Relaxed structures from a DFT study of Ni on Al's site at the threading screw (c-type) dislocation in AlN (P63mc)

They can include metastable forms and reference structures, such as a clean host or a free molecule. Learned potentials proposed many of the starting structures, and made any amorphous part.

The defect in the dipole's cell (Al335N336Ni, net moment 1 μB), relaxed in r2SCAN:
672
Lattice="17.0646 -18.8737 2.4891 20.2065 18.8737 -2.4891 0 0 9.9566" pbc="T T T"
N 26.643 11.678 -1.425
N 17.374 11.675 -1.331
N 15.837 14.333 -1.321
N 20.457 11.693 -1.209
N 23.551 11.691 -1.241
N 18.906 14.407 -1.108
N 22.004 14.402 -1.057
Al 14.229 9.89 -1.018
Al 26.672 9.876 -0.882
Al 15.801 7.223 -0.819
Al 25.119 7.184 -0.751
Al 17.351 9.885 -0.764
Al 15.795 12.544 -0.825
N 20.447 17.109 -0.809
Al 20.453 9.888 -0.655
Al 23.562 9.885 -0.695
Al 25.118 12.576 -0.682
Al 18.901 7.191 -0.643
Al 22.009 7.189 -0.618
Al 18.897 12.586 -0.628
Al 22.007 12.583 -0.58
Al 17.348 4.504 -0.548
Al 20.454 4.497 -0.455
Al 23.571 4.493 -0.507
Al 17.334 15.278 -0.527
Al 20.45 15.278 -0.4
Al 18.903 1.809 -0.217
Al 22.013 1.808 -0.195
N 31.179 1.855 -0.061
N 4.915 4.508 -0.113
Al 1.797 0.885 0.075
Al 4.895 0.883 0.082
Al 35.952 0.885 0.112
N 7.981 4.616 0.095
Al 14.121 -0.923 0.203
Al 23.521 -0.883 0.152
Al 7.938 0.928 0.246
Al 32.756 0.929 0.215
N 9.333 2.075 0.171
N 32.838 4.52 0.177
N 27.956 -2.051 0.275
Al 26.56 -0.893 0.356
N 9.599 7.209 0.406
Al 15.77 -3.58 0.498
Al 6.454 3.596 0.477
N 11.068 -4.502 0.597
Al 25.078 -3.592 0.558
N 11.159 4.505 0.59
N 29.709 4.504 0.623
N 11.156 9.896 0.553
N 29.778 -4.496 0.686
Al 29.686 -1.467 0.738
Al 11.063 1.498 0.672
Al 12.667 -3.53 0.823
Al 31.314 3.535 0.845
Al 7.98 6.349 0.809
N 12.71 7.206 0.765
Al 26.602 -6.339 0.911
Al 9.448 3.771 0.882
N 28.188 7.187 0.864
N 14.258 9.903 0.884
N 7.977 -4.489 1.049
Al 28.073 -3.752 0.984
N 12.873 1.961 1.042
N 26.633 9.874 1.017
N 31.489 -1.945 1.084
N 26.623 4.481 1.106
N 14.282 4.554 1.102
N 15.817 7.212 1.082
N 25.084 7.183 1.144
N 17.36 9.902 1.135
N 15.803 12.606 1.071
Al 11.131 -6.287 1.173
N 9.56 -1.739 1.216
N 28.197 1.755 1.232
Al 11.118 6.304 1.171
N 20.45 9.895 1.246
N 23.542 9.893 1.206
N 25.09 12.594 1.22
Al 9.573 -8.994 1.307
Al 29.738 -6.294 1.281
N 4.9 -4.478 1.339
Al 29.786 6.279 1.255
N 18.902 7.183 1.258
N 21.996 7.182 1.283
Al 12.672 9 1.324
N 18.903 12.609 1.272
N 21.997 12.601 1.32
N 17.347 4.473 1.352
N 20.446 4.471 1.446
N 23.547 4.471 1.395
N 17.347 15.316 1.365
Al 8.016 -6.304 1.544
Al 9.564 -3.621 1.506
N 6.427 -1.776 1.521
Al 28.231 3.628 1.546
Al 28.222 8.976 1.455
Al 14.22 11.693 1.479
N 20.447 15.305 1.498
Al 31.325 -3.662 1.626
N 34.396 -1.741 1.614
N 15.771 1.748 1.587
N 25.094 1.764 1.618
Al 12.704 3.681 1.562
Al 14.236 6.345 1.58
Al 26.665 6.29 1.63
Al 15.786 9.008 1.625
N 3.347 -1.77 1.659
N 18.883 1.768 1.684
N 21.993 1.769 1.705
Al 25.106 8.979 1.712
Al 26.652 11.648 1.658
Al 17.337 11.693 1.747
Al 15.762 14.395 1.732
Al 17.335 6.297 1.819
Al 18.893 8.99 1.801
Al 22.001 8.988 1.833
Al 23.553 11.681 1.836
Al 6.467 -3.612 1.909
Al 15.773 3.607 1.922
Al 20.446 6.292 1.918
Al 23.557 6.292 1.864
Al 20.444 11.687 1.867
N 17.305 -0.93 2.001
N 20.429 -0.924 2.002
N 1.794 0.925 1.976
N 4.899 0.93 1.988
N 35.945 0.935 2.008
Al 25.117 3.608 1.973
Al 18.88 14.387 1.967
Al 21.998 14.379 2.019
Al 3.356 -3.601 2.067
N 14.097 -0.976 2.124
N 23.533 -0.929 2.054
N 7.943 0.94 2.111
N 32.744 0.989 2.139
Al 18.885 3.601 2.086
Al 21.998 3.6 2.107
Al 7.881 -0.888 2.218
N 26.583 -0.889 2.238
Al 32.766 -0.928 2.224
Al 10.671 -0.722 2.198
Al 29.3 0.753 2.224
Al 14.137 0.946 2.192
N 18.869 -14.375 2.32
N 18.875 -3.61 2.271
N 21.989 -3.61 2.301
Al 4.89 -0.912 2.328
Al 17.318 0.91 2.346
Al 20.433 17.072 2.261
N 15.748 -14.371 2.403
N 20.432 -6.293 2.449
N 15.754 -3.617 2.394
Al 1.795 -0.908 2.364
Al 35.95 -0.904 2.356
Al 20.434 0.91 2.387
Al 23.538 0.911 2.39
Al 26.573 0.943 2.377
N 10.97 0.995 2.431
N 6.473 3.621 2.383
N 17.318 -11.686 2.504
N 20.428 -11.678 2.481
N 18.877 -8.988 2.519
N 17.321 -6.297 2.495
N 25.104 -3.61 2.461
N 29.606 -0.965 2.505
N 23.524 -11.645 2.606
N 15.77 -8.998 2.626
N 21.983 -8.976 2.559
N 23.548 -6.298 2.554
N 14.205 -11.671 2.675
N 25.102 -8.991 2.745
N 14.21 -6.338 2.688
N 12.638 -3.682 2.728
Al 15.743 -1.768 2.734
Al 18.872 -1.78 2.679
Al 21.98 -1.781 2.71
Al 3.349 1.782 2.664
N 9.553 3.696 2.741
N 31.312 3.715 2.747
N 8.026 6.327 2.709
Al 20.42 -15.295 2.846
N 26.649 -6.313 2.812
N 28.178 -3.668 2.846
Al 6.432 1.785 2.769
Al 34.388 1.774 2.753
Al 17.317 -15.294 2.858
N 12.644 -8.99 2.875
Al 20.43 -4.477 2.928
Al 25.068 -1.776 2.854
Al 14.211 -15.291 3.013
Al 18.877 -12.597 3.024
N 11.078 -11.676 2.972
Al 17.33 -4.478 2.973
Al 23.534 -4.48 3.024
Al 9.492 1.849 3.043
Al 4.907 4.485 2.962
Al 15.776 -12.594 3.118
Al 21.971 -12.587 3.077
Al 17.335 -9.898 3.139
Al 20.428 -9.887 3.108
Al 18.883 -7.184 3.075
Al 21.977 -7.176 3.109
N 11.083 -6.303 3.074
N 11.16 6.279 3.071
Al 23.516 -9.869 3.229
N 9.533 -8.991 3.206
Al 15.792 -7.203 3.192
N 29.777 -6.27 3.182
Al 14.244 -4.538 3.176
Al 28.144 -1.819 3.154
Al 7.977 4.523 3.226
Al 32.906 4.548 3.219
N 29.753 6.317 3.157
N 12.71 8.976 3.225
Al 14.232 -9.887 3.314
Al 25.072 -7.194 3.295
Al 26.605 -4.509 3.321
Al 12.727 -1.959 3.316
Al 31.384 1.988 3.314
Al 12.675 -12.58 3.354
N 7.955 -6.332 3.444
N 9.422 -3.726 3.376
N 28.113 3.826 3.383
N 28.191 8.987 3.355
N 14.264 11.679 3.376
Al 26.634 -9.875 3.482
Al 12.68 -7.201 3.47
N 31.296 -3.514 3.528
N 12.672 3.524 3.46
N 14.251 6.275 3.475
N 26.601 6.33 3.53
Al 9.566 7.194 3.477
N 15.808 8.98 3.523
Al 11.124 -9.896 3.608
Al 28.186 -7.183 3.598
N 25.079 8.993 3.613
Al 11.125 9.891 3.633
N 17.364 11.685 3.643
N 26.634 11.668 3.559
N 15.828 14.393 3.617
Al 11.1 -4.514 3.662
Al 11.075 4.497 3.688
Al 29.782 4.521 3.707
N 17.349 6.27 3.717
N 18.905 8.978 3.701
N 21.996 8.983 3.735
N 23.546 11.698 3.737
Al 9.566 -7.211 3.828
Al 29.702 -4.484 3.78
N 6.426 -3.578 3.818
N 10.963 -1.377 3.796
N 29.609 1.471 3.765
N 15.789 3.563 3.812
N 20.445 6.273 3.818
N 23.534 6.275 3.766
N 20.454 11.693 3.768
N 25.076 3.564 3.883
Al 12.664 7.192 3.854
Al 28.22 7.194 3.929
N 18.906 14.401 3.87
N 22.006 14.405 3.921
N 3.336 -3.573 3.967
N 18.888 3.573 3.984
N 21.986 3.571 4.006
Al 14.227 9.887 3.963
N 7.902 -0.87 4.065
N 32.765 -0.856 4.141
N 14.13 0.866 4.107
Al 26.662 9.872 4.1
Al 15.788 12.58 4.132
Al 7.965 -4.597 4.165
Al 9.285 -2.057 4.201
N 4.877 -0.878 4.228
N 35.943 -0.872 4.25
N 17.313 0.877 4.239
Ni 27.806 2.152 4.208
Al 14.2 4.489 4.155
Al 26.628 4.577 4.222
Al 15.777 7.193 4.158
Al 25.092 7.215 4.23
Al 17.339 9.886 4.21
N 20.462 17.108 4.163
Al 31.117 -1.759 4.325
N 1.787 -0.879 4.263
N 26.55 0.787 4.306
N 20.43 0.879 4.285
N 23.526 0.873 4.29
Al 12.467 1.768 4.267
Al 18.886 7.189 4.333
Al 20.446 9.888 4.323
Al 23.552 9.895 4.285
Al 18.895 12.583 4.35
Al 25.116 12.58 4.296
Al 4.898 -4.505 4.417
Al 17.316 4.494 4.427
Al 21.995 7.193 4.361
Al 22.004 12.586 4.399
Al 20.436 4.497 4.523
Al 23.546 4.5 4.47
Al 17.342 15.273 4.45
N 15.81 -1.823 4.63
N 18.9 -1.809 4.578
N 22.016 -1.809 4.612
Al 34.346 -1.795 4.637
N 3.378 1.809 4.565
Al 15.711 1.803 4.606
N 34.445 1.828 4.65
Al 20.454 15.277 4.575
N 20.427 -15.262 4.747
Al 3.341 -1.808 4.743
Al 6.428 -1.81 4.657
N 6.516 1.808 4.671
N 17.315 -15.259 4.758
N 20.448 -4.497 4.829
N 25.154 -1.823 4.755
Al 18.865 1.807 4.752
Al 21.98 1.806 4.782
Al 25.058 1.811 4.768
N 14.202 -15.249 4.909
N 18.88 -12.577 4.925
N 17.337 -4.505 4.873
N 23.571 -4.502 4.927
N 9.699 1.855 4.901
N 4.939 4.498 4.865
N 15.767 -12.571 5.018
N 21.989 -12.57 4.979
N 17.333 -9.894 5.039
N 20.439 -9.882 5.009
N 18.889 -7.193 4.975
N 21.999 -7.186 5.01
N 28.371 -1.842 5.025
N 23.546 -9.873 5.128
N 15.792 -7.223 5.09
N 14.27 -4.612 5.072
N 12.914 -2.073 5.15
Al 17.352 -0.882 5.074
Al 20.45 -0.884 5.08
Al 23.569 -0.886 5.14
Al 1.816 0.885 5.054
Al 4.932 0.88 5.071
Al 35.989 0.887 5.082
N 8.059 4.514 5.117
N 32.908 4.616 5.119
Al 17.307 -17.09 5.161
N 12.663 -12.524 5.246
N 14.216 -9.871 5.213
N 25.114 -7.199 5.193
N 26.692 -4.51 5.214
Al 14.308 -0.927 5.229
Al 8.127 0.922 5.175
Al 32.941 0.928 5.248
N 31.549 2.068 5.156
Al 26.766 -0.953 5.299
Al 18.875 -14.395 5.398
N 26.67 -9.886 5.381
N 12.652 -7.202 5.373
Al 18.894 -3.577 5.35
Al 21.998 -3.58 5.377
N 9.612 7.195 5.375
Al 15.776 -14.392 5.482
N 11.096 -9.88 5.509
N 28.237 -7.199 5.496
Al 20.438 -6.276 5.528
Al 15.795 -3.595 5.46
Al 6.478 3.579 5.471
N 11.158 9.883 5.532
Al 17.336 -11.695 5.582
Al 20.428 -11.688 5.559
Al 18.887 -8.985 5.597
Al 21.979 -8.976 5.639
Al 17.344 -6.285 5.569
Al 23.54 -6.28 5.635
N 11.089 -4.502 5.561
Al 25.102 -3.585 5.557
Al 11.183 -1.5 5.649
Al 29.782 1.498 5.572
N 11.18 4.5 5.581
N 29.724 4.477 5.62
Al 14.243 -11.668 5.749
Al 23.515 -11.67 5.694
Al 15.8 -9 5.706
N 9.537 -7.2 5.729
N 29.811 -4.502 5.674
Al 25.083 -8.985 5.823
Al 14.27 -6.347 5.781
Al 9.581 3.526 5.803
Al 8.019 6.293 5.78
N 12.706 7.191 5.751
N 28.187 7.197 5.832
Al 26.643 -6.291 5.883
Al 12.8 -3.771 5.858
Al 28.217 -3.531 5.908
Al 31.444 3.753 5.897
N 14.261 9.883 5.862
Al 12.682 -8.992 5.953
N 9.373 -1.96 6.014
N 27.94 1.832 6.041
N 14.269 4.486 6.038
N 26.644 9.895 6
N 15.84 12.552 6.033
Al 11.134 -11.672 6.06
Al 11.129 -6.303 6.138
N 7.964 -4.552 6.069
N 26.603 4.534 6.131
N 15.811 7.189 6.054
N 25.081 7.204 6.132
N 17.367 9.878 6.109
N 12.686 1.737 6.204
Al 11.115 6.283 6.161
Al 29.775 6.285 6.223
N 18.904 7.178 6.234
N 20.454 9.892 6.224
N 23.545 9.902 6.185
N 25.103 12.605 6.196
Al 9.574 -8.995 6.282
Al 29.739 -6.283 6.271
N 4.898 -4.471 6.317
N 31.319 -1.727 6.265
N 17.346 4.476 6.33
N 21.996 7.184 6.262
Al 12.675 8.986 6.302
N 18.915 12.598 6.252
N 22.006 12.603 6.299
N 20.447 4.471 6.424
N 23.541 4.472 6.371
Al 28.229 8.987 6.431
Al 14.237 11.672 6.446
N 17.375 15.302 6.36
Al 8.01 -6.343 6.546
Al 9.542 -3.681 6.532
N 34.442 -1.768 6.541
N 15.819 1.775 6.511
Al 12.682 3.618 6.493
Al 28.164 3.63 6.537
Al 14.231 6.3 6.534
N 20.467 15.304 6.475
Al 31.307 -3.611 6.566
N 3.363 -1.766 6.644
N 6.475 -1.747 6.554
Al 26.662 6.328 6.624
Al 15.787 8.989 6.598
Al 26.676 11.681 6.635
N 18.896 1.77 6.654
N 21.995 1.765 6.684
N 25.076 1.754 6.652
Al 25.111 8.998 6.695
Al 17.357 11.66 6.724
Al 15.834 14.297 6.73
Al 17.337 6.295 6.796
Al 23.557 6.295 6.842
Al 18.9 8.981 6.779
Al 22.006 8.989 6.812
Al 20.456 11.684 6.846
Al 23.565 11.689 6.815
Al 6.473 -3.606 6.888
Al 15.779 3.61 6.899
Al 20.448 6.291 6.897
Al 18.908 14.376 6.948
Al 3.36 -3.598 7.049
N 17.349 -0.93 6.98
N 20.452 -0.925 6.981
N 23.572 -0.933 7.037
N 1.818 0.926 6.955
N 4.942 0.931 6.966
N 35.982 0.934 6.987
Al 25.104 3.606 6.967
Al 22.016 14.38 6.998
N 17.327 -17.06 7.061
N 14.302 -0.941 7.095
N 32.926 0.946 7.117
N 8.151 0.977 7.096
Al 18.89 3.602 7.06
Al 21.999 3.598 7.086
N 26.761 -1.021 7.202
Al 8.108 -0.946 7.162
Al 32.974 -0.882 7.232
Al 30.125 -0.714 7.17
Al 11.578 0.715 7.183
Al 14.366 0.885 7.205
Al 26.669 0.887 7.244
Al 20.47 17.07 7.246
N 18.883 -14.375 7.299
N 18.889 -3.611 7.251
N 22.002 -3.615 7.277
Al 1.812 -0.908 7.342
Al 4.928 -0.909 7.31
Al 35.983 -0.906 7.331
Al 17.354 0.912 7.321
N 15.77 -14.362 7.382
N 20.44 -6.297 7.428
N 15.777 -3.621 7.366
N 11.273 -1.002 7.412
Al 20.444 0.909 7.366
Al 23.543 0.907 7.386
N 29.867 1.035 7.359
N 6.494 3.618 7.367
N 17.329 -11.682 7.482
N 20.44 -11.683 7.46
N 18.883 -8.99 7.498
N 21.992 -8.987 7.539
N 17.331 -6.3 7.47
N 23.552 -6.304 7.535
N 25.114 -3.628 7.453
N 23.549 -11.677 7.59
N 14.227 -11.641 7.649
N 15.779 -8.989 7.606
Al 3.375 1.782 7.639
N 25.106 -9.002 7.72
N 14.226 -6.325 7.682
N 12.695 -3.698 7.717
Al 18.897 -1.782 7.661
Al 22.001 -1.785 7.684
Al 6.504 1.767 7.704
N 9.61 3.68 7.709
N 8.038 6.336 7.671
Al 17.332 -15.293 7.838
Al 20.436 -15.296 7.824
N 26.662 -6.337 7.774
N 28.233 -3.679 7.812
Al 15.814 -1.785 7.756
Al 25.118 -1.787 7.802
Al 34.445 1.788 7.773
N 31.343 3.695 7.755
N 12.647 -8.982 7.854
Al 17.343 -4.484 7.948
Al 20.44 -4.48 7.907
Al 4.918 4.478 7.944
Al 14.233 -15.276 7.977
Al 18.885 -12.597 8.003
N 11.088 -11.669 7.964
N 11.088 -6.279 8.039
Al 23.537 -4.486 8.009
Al 12.755 -1.852 8.024
Al 31.366 1.846 8.032
Al 15.786 -12.585 8.094
Al 21.983 -12.597 8.059
Al 17.341 -9.895 8.119
Al 20.434 -9.891 8.088
Al 18.889 -7.186 8.054
Al 21.983 -7.184 8.088
N 11.163 6.3 8.062
N 29.738 6.276 8.12
Al 23.527 -9.889 8.205
N 9.538 -8.973 8.184
Al 15.803 -7.198 8.179
N 29.782 -6.301 8.172
Al 14.272 -4.523 8.204
Al 8.004 4.536 8.155
Al 32.917 4.52 8.246
N 12.712 8.986 8.202
Al 12.711 -12.529 8.344
Al 14.242 -9.87 8.295
Al 25.078 -7.204 8.265
Al 26.628 -4.538 8.252
Al 9.521 1.957 8.294
N 28.196 8.974 8.332
N 14.265 11.677 8.348
Al 12.683 -7.191 8.444
N 7.996 -6.274 8.441
N 31.431 -3.708 8.436
N 9.574 -3.526 8.43
Al 28.126 -1.953 8.394
N 28.211 3.494 8.441
N 12.825 3.724 8.363
N 14.291 6.329 8.435
Al 26.636 -9.89 8.458
N 26.649 6.266 8.519
Al 9.567 7.197 8.46
N 15.82 8.996 8.499
Al 11.125 -9.884 8.59
Al 28.188 -7.197 8.581
Al 11.146 4.512 8.648
N 25.095 8.977 8.592
Al 11.122 9.886 8.61
Al 11.172 -4.498 8.659
Al 29.766 -4.511 8.742
Al 29.81 4.483 8.689
N 17.363 6.279 8.699
N 23.549 6.268 8.741
N 18.913 8.976 8.681
N 22.003 8.98 8.713
Al 9.584 -7.192 8.819
N 6.458 -3.563 8.779
N 29.884 -1.309 8.819
N 11.285 1.372 8.779
N 15.821 3.577 8.809
N 20.456 6.272 8.797
Al 12.68 7.207 8.821
N 3.358 -3.572 8.947
N 25.1 3.561 8.854
Al 28.234 7.182 8.923
N 18.91 3.573 8.96
N 22.005 3.571 8.984
Al 8.046 -4.489 9.123
N 8.117 -0.866 9.077
N 32.965 -0.86 9.084
N 14.347 0.868 9.053
N 26.729 0.852 9.142
Al 31.562 -2.021 9.223
Al 9.779 -1.768 9.235
N 1.817 -0.879 9.241
N 4.934 -0.876 9.203
N 35.994 -0.874 9.231
N 17.37 0.878 9.22
Al 12.962 2.054 9.186
Al 26.692 4.481 9.182
Al 14.281 4.594 9.155
N 20.458 0.88 9.266
N 23.571 0.877 9.278
Al 28.383 1.763 9.279
Al 4.929 -4.493 9.392
N 3.35 1.811 9.538
Al 6.534 -1.803 9.574
N 18.871 -1.808 9.561
N 21.984 -1.812 9.583
N 6.439 1.825 9.6
Al 15.817 1.809 9.648
N 17.325 -15.259 9.738
N 20.439 -15.262 9.724
Al 3.38 -1.806 9.714
N 15.733 -1.808 9.657
N 25.075 -1.82 9.697
Al 34.44 -1.801 9.673
Al 25.17 1.801 9.659
N 34.369 1.814 9.673
N 20.432 -4.497 9.807
N 14.214 -15.249 9.881
N 18.881 -12.575 9.903
N 17.311 -4.497 9.851
N 23.544 -4.507 9.908
N 12.552 -1.857 9.882
N 15.768 -12.567 9.995
N 21.991 -12.576 9.959
N 17.325 -9.885 10.019
N 20.434 -9.883 9.988
N 18.876 -7.189 9.955
N 21.987 -7.189 9.988
Al 17.329 -17.089 10.143
N 23.539 -9.881 10.103
N 15.767 -7.195 10.076
N 26.612 -4.607 10.148
N 14.191 -4.515 10.095
Al 17.314 -0.88 10.063
Al 20.428 -0.884 10.058
N 12.667 -12.546 10.242
N 14.21 -9.871 10.194
N 25.089 -7.227 10.165
N 12.637 -7.196 10.343
Al 18.876 -3.577 10.328
Al 18.882 -14.394 10.376
N 26.666 -9.888 10.36
Al 21.979 -3.579 10.357
Al 15.781 -14.387 10.457
Al 20.429 -11.689 10.537
N 11.091 -9.888 10.487
N 28.221 -7.205 10.483
Al 20.429 -6.276 10.506
Al 17.334 -11.69 10.56
Al 18.882 -8.983 10.576
Al 21.975 -8.978 10.615
Al 17.331 -6.277 10.552
Al 23.528 -6.286 10.609
Al 14.242 -11.671 10.735
Al 23.519 -11.674 10.663
Al 15.788 -8.985 10.686
N 9.54 -7.196 10.716
Al 25.072 -9 10.8
Al 14.228 -6.295 10.753
Al 12.676 -8.987 10.931
Al 11.125 -11.688 11.031
N 17.3 -17.062 12.043
